{"compound": "ordered CaMgAu2Al0.5Ga0.5", "space_group": "No. 21", "system": "biaxial ε∥ = -3%, (010) plane", "method": "DFT (LDA)", "remark": "doubtful", "electronic DOS in a window of about ±0.2 eV centered on the Fermi energy [states/eV per atom]": 0.415}
{"compound": "BaSrZnSeO6", "space_group": "No. 216", "method": "DFT-r2SCAN", "remark": "doubtful: the cell and its end members may not have kept one structure", "energy relative to the composition-weighted average of Ba2ZnSeO6 and Sr2ZnSeO6 in their Fm-3m forms [meV atom⁻¹]": 10.85}
{"compound": "Ba2In3Ge (barium indium germanide)", "space_group": "No. 166", "method": "PET-MAD-S 1.6 (machine-learned potential)", "bulk elastic modulus [GPa]": 36}
{"compound": "BaSrCaWO6", "space_group": "Cm", "method": "r²SCAN-L", "remark": "doubtful: the cell and its end members may not have kept one structure", "energy relative to the composition-weighted average of Ba2CaWO6 and Sr2CaWO6 in their C2/m forms [meV atom⁻¹]": 7.484}
{"compound": "intermetallic Hf2MoCu", "space_group": "No. 123", "method": "DFT-PBEsol", "V/N [Å³ per atom]": 17.1}
{"compound": "Mg3Ta2NbN6 (magnesium tantalum niobium nitride)", "space_group": "No. 12", "method": "PET-OMat-S (machine-learned potential)", "bulk elastic modulus [GPa]": 206}
{"compound": "COS", "space_group": "R3m", "system": "at 1.5 GPa", "method": "DFT (LDA)", "calculated bandgap energy [eV]": 4.18}
{"compound": "intermetallic Ti4NiPd", "space_group": "No. 65", "method": "DFT-PBEsol", "bulk elastic modulus [GPa]": 155}
{"compound": "intermetallic Ta4CuNiAl4", "space_group": "No. 38", "method": "DFT-PBEsol", "electronic DOS in a window of about ±0.2 eV centered on the Fermi energy [states/eV per atom]": 0.573, "Hill-averaged shear modulus GH [GPa]": 77.21, "E_VRH [GPa]": 201.4, "ν_VRH": 0.304, "aggregate compressional wave velocity VP [km/s]": 5.110, "transverse acoustic velocity vT in polycrystalline form [km/s]": 2.709}
{"compound": "LiAuO2 (lithium gold oxide)", "space_group": "No. 63", "method": "DFT-HSE06", "E_f [eV per atom]": -0.69}
{"compound": "ScIn2AlN4", "space_group": "P2/m", "method": "DFT-r2SCAN", "calculated minimum direct band gap [eV]": 1.920}
{"compound": "intermetallic NbW", "space_group": "No. 65", "system": "at p = 10 GPa", "method": "DFT-PBEsol", "intrinsic resistivity at 300 K [μΩ-cm]": 3.8}
{"compound": "GeSn2", "space_group": "P3m1", "system": "+4.5% uniaxial strain along [0001]", "method": "DFT-r2SCAN", "softest optical mode frequency at q = 0 (negative if unstable) [1/cm]": 26.87}
{"compound": "Au", "system": "under uniaxial strain of +1.5% in the [001] direction", "method": "DFT-HSE06", "electronic DOS in a window of about ±0.2 eV centered on the Fermi energy [states/eV per atom]": 0.235, "Fermi-surface average of vF [10⁵ m/s]": 16.33, "strain energy per atom [meV atom⁻¹]": 0.689, "uniaxial stress σ (positive in tension) [GPa]": 0.554}
{"compound": "Fe2Ga2Ge (iron gallium germanide)", "space_group": "No. 12", "method": "optB86b-vdW", "remark": "not the ground state", "electronic DOS in a window of about ±0.4 eV centered on the Fermi energy [states/eV per atom]": 0.830, "spin polarization P close to the Fermi level [%]": -58.85, "maximum site-projected spin moment [Bohr magnetons]": 1.666}
{"compound": "In2BP3", "space_group": "No. 119", "system": "biaxial ε∥ = -3.6%, (001) plane", "method": "DFT-PBEsol", "V/N [Å³ per atom]": 19.2}
{"compound": "MoTeS4", "space_group": "No. 10", "system": "ε_biax = +3% in the (100) plane, all other strains zero", "method": "r²SCAN+rVV10", "mean nearest-neighbour (NN) spacing [angstrom]": 2.513, "minimum distance from Te to its nearest neighbors [angstrom]": 2.626, "distance from Te to its farthest first-shell neighbor [angstrom]": 2.653}
{"compound": "Pd3AgAu2O6", "space_group": "P2/m", "method": "DFT-r2SCAN", "V/N [Å³ per atom]": 13.7}
{"compound": "Al2S2Te", "space_group": "No. 109", "method": "DFT-PBEsol", "harmonic mean of the directional hole effective masses [m_e]": 1.725, "Hill-averaged shear modulus GH [GPa]": 20.11, "E_VRH [GPa]": 48.68, "elastic constant C11 [GPa]": 60.58, "elastic constant C12 [GPa]": 9.23}
{"compound": "In4Ga2P3As3", "space_group": "No. 156", "method": "PET-OMat-S (machine-learned potential)", "E_f [eV per atom]": -0.25}
{"compound": "ordered Si0.1Ge0.9", "space_group": "No. 119", "method": "DFT-r2SCAN", "harmonic mean of the directional hole effective masses [m_e]": 0.076}
{"compound": "KLi2P (potassium lithium phosphide)", "space_group": "No. 160", "method": "PET-OMat-S+D3(BJ) (machine-learned potential)", "elastic constant C44 [GPa]": 2.29, "ν_VRH": 0.258}
{"compound": "intermetallic LaPt2Al2", "space_group": "No. 123", "method": "MACE-MPA-0 (machine-learned potential)", "bulk elastic modulus [GPa]": 114}
{"compound": "intermetallic Ta3Tl", "space_group": "No. 123", "method": "r²SCAN+rVV10+SOC", "electronic DOS in a window of about ±0.2 eV centered on the Fermi energy [states/eV per atom]": 0.502, "Fermi-surface average of vF [10⁵ m/s]": 3.777}
{"compound": "ordered Rb0.5Na0.5TlBr0.5Cl1.5", "space_group": "No. 6", "method": "PET-OMAD-S (machine-learned potential)", "remark": "without LO-TO splitting", "top zone-centre optical mode [1/cm]": 160}
{"compound": "Fe3N2 (iron nitride)", "space_group": "No. 139", "system": "under uniaxial strain of +0.75% in the [100] direction", "method": "DFT-r2SCAN", "remark": "not the ground state; doubtful: the cells may be in different spin or electronic states, so their differences needn't come from the stated change", "V/N [Å³ per atom]": 9.9}
{"compound": "BiCuSeO", "space_group": "No. 129", "system": "biaxial ε∥ = +0.75%, (001) plane", "method": "DFT-r2SCAN", "V/N [Å³ per atom]": 17.4}
{"compound": "intermetallic Sc5RuAl4", "space_group": "No. 123", "method": "PBEsol+DMFT", "highest long-lived on-site d-electron moment in the paramagnetic (PM) phase [Bohr magnetons]": 0.045, "maximum instantaneous local moment of a d shell [Bohr magnetons]": 1.451, "quasiparticle mass renormalisation": 1.006}
{"compound": "intermetallic Fe3PtCo2", "space_group": "No. 65", "method": "PBEsol+DMFT", "highest long-lived on-site d-electron moment in the paramagnetic (PM) phase [Bohr magnetons]": 2.067, "maximum instantaneous local moment of a d shell [Bohr magnetons]": 2.511}
{"compound": "CsPSSe2", "space_group": "Immm", "method": "MS1", "E_f [eV per atom]": -0.67}
{"compound": "K2RbSc3S6 (potassium rubidium scandium sulfide)", "space_group": "No. 8", "method": "DFT-PBEsol", "E_f [eV per atom]": -1.79}
{"compound": "TaW2MoP4 (tantalum tungsten molybdenum phosphide)", "space_group": "No. 156", "method": "PBEsol+DMFT", "highest long-lived on-site d-electron moment in the paramagnetic (PM) phase [Bohr magnetons]": 0.095, "maximum instantaneous local moment of a d shell [Bohr magnetons]": 1.726, "quasiparticle mass renormalisation": 1.028}